{"compound": "GeTe", "system": "(11-20)-oriented slab, about 13 Å thick, with Pb for the outermost Ge", "method": "DFT-PBE", "⟨dNN⟩ [angstrom]": 2.911, "thickness between the outermost atoms [angstrom]": 11.09, "distance from a substituent to the closest unsubstituted atom of the slab [angstrom]": 3.025}
{"compound": "tetragonal ZrAl3", "system": "(100) surface, 4.0 Å film", "method": "DFT-PBEsol", "⟨dNN⟩ [angstrom]": 2.737, "slab thickness d between the centres of the outermost atoms [angstrom]": 2.941, "minimum nearest-neighbour distance [angstrom]": 2.617}
{"compound": "CoAg", "space_group": "P4/nmm", "system": "(110) surface, 7.7 Å film", "method": "DFT-PBEsol", "⟨dNN⟩ [angstrom]": 2.463, "slab thickness d between the centres of the outermost atoms [angstrom]": 6.086, "minimum nearest-neighbour distance [angstrom]": 2.248}
{"compound": "LaCuOS", "space_group": "P4/nmm", "system": "(100) surface, 3.9 Å film", "method": "DFT (r2SCAN)", "⟨dNN⟩ [angstrom]": 2.280, "slab thickness d between the centres of the outermost atoms [angstrom]": 2.674, "minimum nearest-neighbour distance [angstrom]": 2.270}
{"compound": "orthorhombic WP2", "system": "(010) surface, 22.4 Å film", "method": "DFT-PBE", "⟨dNN⟩ [angstrom]": 2.288, "slab thickness d between the centres of the outermost atoms [angstrom]": 21.45, "minimum nearest-neighbour distance [angstrom]": 2.160}
{"compound": "Zr-Rh-Cu compound Zr3RhCu2", "space_group": "Cmmm, orthorhombic", "system": "(100) surface, 9.1 Å film", "method": "DFT-PBEsol", "⟨dNN⟩ [angstrom]": 2.684, "slab thickness d between the centres of the outermost atoms [angstrom]": 6.979, "minimum nearest-neighbour distance [angstrom]": 2.624}
{"compound": "Mg4SiGe", "space_group": "R-3m, rhombohedral", "system": "(11-20) surface, 4.5 Å film", "method": "DFT-PBEsol", "⟨dNN⟩ [angstrom]": 2.683, "slab thickness d between the centres of the outermost atoms [angstrom]": 2.276, "minimum nearest-neighbour distance [angstrom]": 2.678}
{"compound": "indium gallium arsenide InGa3As4", "space_group": "Cm, monoclinic", "system": "(010) surface, 4.1 Å film", "method": "DFT-PBE", "⟨dNN⟩ [angstrom]": 2.456, "slab thickness d between the centres of the outermost atoms [angstrom]": 2.895, "minimum nearest-neighbour distance [angstrom]": 2.429}
{"compound": "iron cobalt boride FeCoB", "space_group": "Fmmm, orthorhombic", "system": "(110) surface, 7.2 Å film", "method": "DFT-PBE", "⟨dNN⟩ [angstrom]": 2.034, "slab thickness d between the centres of the outermost atoms [angstrom]": 6.438, "minimum nearest-neighbour distance [angstrom]": 1.922}
{"compound": "Li-Ag compound LiAg", "space_group": "R-3m, rhombohedral", "system": "(10-10) surface, 6.8 Å film", "method": "DFT-PBE", "⟨dNN⟩ [angstrom]": 2.676, "slab thickness d between the centres of the outermost atoms [angstrom]": 5.815, "minimum nearest-neighbour distance [angstrom]": 2.597}
{"compound": "strontium calcium silicide SrCaSi", "space_group": "Pnma, orthorhombic", "system": "(010) surface, 4.9 Å film", "method": "DFT-PBEsol", "⟨dNN⟩ [angstrom]": 2.929, "slab thickness d between the centres of the outermost atoms [angstrom]": 2.998, "minimum nearest-neighbour distance [angstrom]": 2.878}
{"compound": "Ti4CN", "space_group": "I-4m2, tetragonal", "system": "(100) surface, 8.3 Å film", "method": "DFT-PBEsol", "⟨dNN⟩ [angstrom]": 2.034, "slab thickness d between the centres of the outermost atoms [angstrom]": 6.477, "minimum nearest-neighbour distance [angstrom]": 1.995}
{"compound": "body-centered tetragonal In", "system": "(001) surface, 6.5 Å film", "method": "DFT-PBEsol", "⟨dNN⟩ [angstrom]": 3.299, "slab thickness d between the centres of the outermost atoms [angstrom]": 4.457}
{"compound": "titanium niobium nitride Ti3NbN4", "space_group": "R-3m, rhombohedral", "system": "(11-20) surface, 4.5 Å film", "method": "DFT (LDA)", "⟨dNN⟩ [angstrom]": 2.036, "slab thickness d between the centres of the outermost atoms [angstrom]": 2.962, "minimum nearest-neighbour distance [angstrom]": 1.968}
{"compound": "gallium aluminum antimonide GaAlSb2", "space_group": "R3m, rhombohedral", "system": "(11-20) surface, 13.2 Å film", "method": "DFT-PBE", "⟨dNN⟩ [angstrom]": 2.680, "slab thickness d between the centres of the outermost atoms [angstrom]": 11.57, "minimum nearest-neighbour distance [angstrom]": 2.662}
{"compound": "TaMoN2", "space_group": "P-3m1", "system": "(10-10) surface, 7.4 Å film", "method": "DFT-PBEsol", "⟨dNN⟩ [angstrom]": 2.121, "slab thickness d between the centres of the outermost atoms [angstrom]": 6.222, "minimum nearest-neighbour distance [angstrom]": 2.087}
{"compound": "hafnium titanium niobium nitride HfTiNbN3", "space_group": "Imm2, orthorhombic", "system": "(010) surface, 6.5 Å film", "method": "DFT-PBEsol", "⟨dNN⟩ [angstrom]": 2.103, "slab thickness d between the centres of the outermost atoms [angstrom]": 4.583, "minimum nearest-neighbour distance [angstrom]": 2.001}
{"compound": "Nb-W compound Nb2W", "space_group": "Fmmm, orthorhombic", "system": "(001) surface, 6.9 Å film", "method": "DFT-PBEsol", "⟨dNN⟩ [angstrom]": 2.733, "slab thickness d between the centres of the outermost atoms [angstrom]": 4.425, "minimum nearest-neighbour distance [angstrom]": 2.733}
{"compound": "cadmium zinc telluride Cd2ZnTe3", "space_group": "I-4m2, tetragonal", "system": "(100) surface, 4.5 Å film", "method": "DFT-PBEsol", "⟨dNN⟩ [angstrom]": 2.652, "slab thickness d between the centres of the outermost atoms [angstrom]": 2.772, "minimum nearest-neighbour distance [angstrom]": 2.555}
{"compound": "ZnGeSb2", "space_group": "P-4m2, tetragonal", "system": "2D sheet, 1 layer", "method": "rev-vdW-DF2", "⟨dNN⟩ [angstrom]": 2.768, "thickness between the outermost atoms [angstrom]": 3.608, "unit-cell edge length a [angstrom]": 4.198}
{"compound": "Al-Cu compound AlCu", "system": "(11-20)-oriented slab, about 8 Å thick ({110} on the underlying cubic axes), with Ag for the outermost Cu", "method": "DFT-PBEsol", "⟨dNN⟩ [angstrom]": 2.584, "thickness between the outermost atoms [angstrom]": 7.111, "distance from a substituent to the closest unsubstituted atom of the slab [angstrom]": 2.586}
{"compound": "Ta2NbGe3Si3", "space_group": "C2, monoclinic", "system": "(001) surface, 13.3 Å film", "method": "DFT-PBEsol", "⟨dNN⟩ [angstrom]": 2.561, "slab thickness d between the centres of the outermost atoms [angstrom]": 12.02, "minimum nearest-neighbour distance [angstrom]": 2.500}
{"compound": "Fe-Co compound Fe2Co", "space_group": "Cmme, orthorhombic", "system": "(110) surface, 3.5 Å film", "method": "DFT-PBE", "⟨dNN⟩ [angstrom]": 2.305, "slab thickness d between the centres of the outermost atoms [angstrom]": 2.185, "minimum nearest-neighbour distance [angstrom]": 2.160}
{"compound": "cadmium palladium oxide CdPdO2", "space_group": "Pmna, orthorhombic", "system": "(110) surface, 7.0 Å film", "method": "DFT-PBE", "⟨dNN⟩ [angstrom]": 2.045, "slab thickness d between the centres of the outermost atoms [angstrom]": 5.443, "minimum nearest-neighbour distance [angstrom]": 1.989}
{"compound": "niobium arsenide NbAs", "space_group": "I4_1md, tetragonal", "system": "(110) surface, 7.3 Å film", "method": "DFT-PBEsol", "⟨dNN⟩ [angstrom]": 2.535, "slab thickness d between the centres of the outermost atoms [angstrom]": 6.348, "minimum nearest-neighbour distance [angstrom]": 2.462}
{"compound": "Al4SiO8", "space_group": "C2/m, monoclinic", "system": "(001) surface, 7.4 Å film", "method": "DFT-PBEsol", "⟨dNN⟩ [angstrom]": 1.785, "slab thickness d between the centres of the outermost atoms [angstrom]": 6.694, "minimum nearest-neighbour distance [angstrom]": 1.735}
{"compound": "ε-FeSi-type NiSi", "system": "(001) surface, 11.2 Å film", "method": "DFT (r2SCAN)", "⟨dNN⟩ [angstrom]": 2.309, "slab thickness d between the centres of the outermost atoms [angstrom]": 9.858, "minimum nearest-neighbour distance [angstrom]": 2.250}
{"compound": "MgSnSTe", "space_group": "R3m, rhombohedral", "system": "(11-20) surface, 18.3 Å film", "method": "DFT (LDA)", "⟨dNN⟩ [angstrom]": 2.656, "slab thickness d between the centres of the outermost atoms [angstrom]": 17.20, "minimum nearest-neighbour distance [angstrom]": 2.454}
{"compound": "YInScAlN4", "space_group": "Cm, monoclinic", "system": "(010) surface, 3.5 Å film", "method": "DFT-PBE", "⟨dNN⟩ [angstrom]": 1.928, "slab thickness d between the centres of the outermost atoms [angstrom]": 2.369, "minimum nearest-neighbour distance [angstrom]": 1.794}
{"compound": "SnSiO4", "space_group": "C222_1, orthorhombic", "system": "(110) surface, 5.1 Å film", "method": "DFT-PBEsol", "⟨dNN⟩ [angstrom]": 1.708, "slab thickness d between the centres of the outermost atoms [angstrom]": 2.931, "minimum nearest-neighbour distance [angstrom]": 1.617}
{"compound": "palladium tantalum niobium sulfide PdTaNbS6", "space_group": "Cm, monoclinic", "system": "2D sheet, 2 layers", "method": "PBE+D3(BJ)", "⟨dNN⟩ [angstrom]": 2.402, "thickness between the outermost atoms [angstrom]": 9.394, "average interlayer distance d [angstrom]": 5.733}
{"compound": "TaNbC2", "space_group": "P4/mmm", "system": "(110) surface, 6.7 Å film", "method": "DFT-PBEsol", "⟨dNN⟩ [angstrom]": 2.153, "slab thickness d between the centres of the outermost atoms [angstrom]": 4.648, "minimum nearest-neighbour distance [angstrom]": 2.074}